Computed values

1. zinc-blende BePo [F-43m]: PBEsol C$_{44}$ 41.14 GPa, VRH Poisson's ratio 0.237, longitudinal sound velocity v$_l$ (polycrystalline) 3.603 km s⁻¹, transverse wave speed c$_T$ in a polycrystalline solid 2.116 km s⁻¹, Θ$_D$ (elastic) 240.1 K